Computed values

With DFT-r2SCAN, we obtain for tetragonal Sc4Si2N (I4/mmm, No. 139) (remark: metallic, and in good metals electrons carry most of the heat) a ratio of bulk modulus to shear modulus of 1.69, a longitudinal wave velocity of 7.66 km s⁻¹, a sound velocity vT (shear mode) of 4.41 km s⁻¹, an average sound velocity of 4.90 km s⁻¹, a Debye temp. of 556 K and a theoretical minimum κL of 1.3 W/(m·K).

With DFT-r2SCAN, we obtain for rhombohedral MgTi3Co4 (R-3m, No. 166) (remark: metallic, and in good metals electrons carry most of the heat) a ratio of bulk modulus to shear modulus of 1.59, a longitudinal wave velocity of 6.49 km s⁻¹, a sound velocity vT (shear mode) of 3.79 km s⁻¹, an average sound velocity of 4.21 km s⁻¹, a Debye temp. of 530 K and a theoretical minimum κL of 1.4 W/(m·K).